Simulation summary

Nb2O5 (P212121) by r2SCAN meta-GGA (remark: signs depend on the cell's orientation) → ions' part of the Pockels coefficient (r52) 3.67 pm/V, ions' part of the Pockels coefficient (r41) 2.52 pm/V, ions' part of the Pockels coefficient (r63) 1.46 pm/V